{"compound": "amorphous indium gallium zinc oxide with an atomic ratio of In:Ga:Zn = 3:1:1", "system": "In atom (bonded to 5 O; to 6 O without the defect; 2.63 Å from the defect) at an O vacancy (charge 0; the missing O was bonded to 3 In; nearest metals In at 1.7 Å, In at 2.0 Å, In at 2.6 Å, Zn at 3.3 Å and In at 3.6 Å)", "method": "LAK on r2SCAN geometries", "remark": "such values missed their lab check, which had only other elements; a learned potential made the glass", "QCC C_Q for In-115 [MHz]": 306}
{"compound": "reaction MoCp(CO)2(NO)(g) + 4/9 (CH3)2NNH2(g) → Mo(s) + 5/6 CpH(g) + 4/9 CH3NCH2(g) + 3/2 CO2(g) + 4/3 HCN(g) + 1/18 N2(g)", "method": "r2SCAN+rVV10//rev-vdW-DF2", "remark": "this method missed its lab check, putting depositions too far uphill", "ΔE_rxn (electronic) [eV]": 0.46, "ΔG at 200 °C with each gas at 1 bar [eV]": -1.57, "ΔG at 300 °C with each gas at 1 bar [eV]": -1.96, "ΔG at 400 °C with each gas at 1 bar [eV]": -2.34}
{"compound": "AlB2-type TaB2", "space_group": "P6/mmm", "method": "RPBE + Boltzmann transport", "remark": "the same calculation in r2SCAN missed its lab check", "a-axis phonon-limited resistivity at 295 K [micro-ohm cm]": 11.8, "c-axis phonon-limited resistivity at 295 K [micro-ohm cm]": 11.7, "phonon-limited electrical resistivity at 295 K, averaged over directions [micro-ohm cm]": 11.8}
{"compound": "AlClF2 adsorbate on Al-terminated γ-TiAl (110)", "method": "detailed balance with unit sticking on optB88-vdW//rev-vdW-DF2", "remark": "the same calculation in rev-vdW-DF2 missed its lab check on binding energies", "log10 of the desorption rate constant in s⁻¹ at 200 °C": -6.0, "log10 of the desorption rate constant in s⁻¹ at 300 °C": -2.0, "log10 of the desorption rate constant in s⁻¹ at 400 °C": 0.8}
{"compound": "low-density amorphous InGaZnO4 (5.24 g/cm³)", "system": "Zn atom (bonded to 4 O; 3.34 Å from the defect) at an O vacancy holding one H (charge +1; as H on metal; the missing O was bonded to 1 In, 2 Ga and 1 Zn; nearest metals Ga at 2.0 Å, Ga at 2.0 Å, Zn at 2.1 Å, In at 2.4 Å and Zn at 3.7 Å)", "method": "r²SCAN", "remark": "not checked against measurements; a learned potential made the glass; the structure isn't a minimum in HSE06; without the cell's charged background, about 0.2 eV higher per unit of positive charge; with the core hole its sign may differ", "initial-state ΔBE(Zn 1s) vs. the Zn mean in the defect-free film [eV]": 0.09, "initial-state ΔBE(Zn 1s) vs. the same atom without the defect [eV]": 0.16}
{"compound": "diamond cubic elemental silicon", "space_group": "Fd-3m", "system": "point defect Rh_i, charge 0, spin 1/2, about C2v symmetry, nucleus: Rh with 10 Si at 2.41 to 2.89 Å, part of the defect and with the most spin", "method": "DD-PBE0 on HSE06 geometries", "remark": "sensitive to the k-mesh", "net unpaired spin inside the atomic Voronoi polyhedron [electrons]": 0.375}
{"compound": "rutile-phase TiO2 containing 2 Al in place of Ti and 1 vacant O site per 8 formula units", "system": "most stable configuration found, (101)-oriented film coherently strained on SnO2, P1 symmetry, axes of the ideal rutile cell, monodomain, 0 K, fixed strain", "method": "DFT-LDA", "remark": "the same calculation in r2SCAN+rVV10 missed its lab check; the cell is polar, so this may be a frozen ferroelectric's response; undoped rutile TiO2 comes out much too soft", "minimum eigenvalue of the total (electronic + ionic) dielectric tensor": 18.4, "intermediate principal static relative permittivity": 41.6, "largest principal component of the total (electronic + ionic) static dielectric tensor": 133}
{"compound": "hydroxylated m-ZrO2(-111) with 4.5 bridging OH/nm²", "system": "reaction C2H3O2* + H2 → AcOH + H* at a full inhibitor layer of acetic acid (bound by AcOH + OH* → C2H3O2* + H2O; 4.5 per nm²), surface cell area 1.33 nm²", "method": "HSE06-D3(BJ)//r2SCAN+rVV10", "remark": "r2SCAN+rVV10 missed its lab check on layers' densities and losses", "reaction energy from the separated reactants to the adsorbed products [eV]": 0.81, "ΔEr for non-interacting reactants going to non-interacting products [eV]": 2.11, "desorption energy of the gaseous by-product [eV]": 1.29}
{"compound": "product complex of the gas-phase ligand exchange Al(N(CH3)2)3 + Al(CH3)3 → Al(N(CH3)2)2(CH3) + Al(N(CH3)2)(CH3)2", "system": "singlet state", "method": "ωB97M-V//ωB97X-D3(BJ)", "remark": "not checked against measurements", "enthalpy relative to the separated reactants at 298 K [kJ mol⁻¹]": -244.6}
{"compound": "sphalerite zinc telluride", "system": "point defect Hf_Zn", "method": "DD-RSH-CAM", "remark": "spin-orbit coupling matters here, and is left out; less sure for a partly filled d or f shell; a charge may not be stable", "charge-state transition level (2-/1-) referenced to the VBM [eV]": 2.67, "charge-state transition level (2-/1-) under the CBM [eV]": 0.14}
{"compound": "wurtzite GaN", "space_group": "P63mc", "system": "Ru on Ga's site, in its lowest form at each charge", "method": "HSE", "remark": "not checked against measurements", "lowest principal value of the force dipole tensor at defect charge q = +1, Fermi level at the top of the valence band (positive when it dilates the crystal) [eV]": 0.9, "intermediate principal value of the elastic dipole tensor (positive = expansive) for charge state +1, Fermi level at the VBM [eV]": 4.6, "P_max(q = +1, EF = E_VBM), largest eigenvalue of the elastic dipole tensor (positive = expansion) [eV]": 4.6}
{"compound": "amorphous Al2O3 on amorphous InGaZn4O7", "system": "Zn atom (bonded to 3 O at 1.86 to 1.92 Å; 1.8 Å from the defect's centre; at the interface) at an O vacancy with added 2 H (charge +4; 0.3 Å into the amorphous InGaZn4O7 from the interface) in a stack", "method": "HSE06 ΔSCF", "remark": "atoms' shifts narrowly missed their lab check; one small model of the interface; includes a wider rearrangement of the stack; atoms move off their sites; the passivant doesn't stay bonded at the defect", "Zn 2p binding energy shift relative to the average inside the defect-free amorphous InGaZn4O7 [eV]": 1.91}